Computed values

We ran r2SCAN ΔSCF on an O atom (neighbours Zn at 1.93 Å (which has 4 O), Zn at 2.04 Å (4 O), Zn at 2.09 Å (5 O), In at 2.13 Å (5 O); 2.58 Å from the defect) at an O vacancy holding one H (charge +1; as H on metal; the missing O was bonded to 2 In, 1 Ga and 1 Zn; nearest metals Ga at 2.0 Å, In at 2.3 Å, Zn at 2.3 Å, In at 2.4 Å and Zn at 3.3 Å) in amorphous-phase InGaZnO₄ (remark: not checked against measurements; a learned potential made the glass; without the cell's charged background, about 0.2 eV higher per unit of positive charge) and found that its O 1s core-level binding energy shift relative to the O average in the defect-free film is 0.40 eV.